compound; symmetry; theory; relative change in magnetic moment per unit volumetric strain, (dM/M)/(dV/V); bulk modulus [GPa]
Ni3FeLa2As4; P-4m2, no. 115; r²SCAN; 0.91; 115